With r2SCAN, we obtain for lattice diffusion of N in Rh (remark: this method missed its lab check) an energy of substitutional N above the most favourable N configuration there of 1.39 eV and an energy difference between interstitial N and the most stable state of N there of 0.00 eV. Calculations on Pd on Zr's site in ZrO2 (space group P42/nmc) (in the growth that favours it most, with chemical potentials relative to the elements of -0.08 eV for Pd and -8.96 eV for Zr) with r2SCAN with HSE06 band edges (remark: not checked against measurements) yield an E_f(q = +5, EF = E_VBM) of -2.93 eV, an E_f(q = +4, EF = E_VBM) of -2.46 eV, an E_f(q = +3, EF = E_VBM) of -1.77 eV, an E_f(q = +2, EF = E_VBM) of -1.01 eV, an E_f(q = +1, EF = E_VBM) of 1.16 eV and an E_f(q = 0, EF = E_VBM) of 2.31 eV.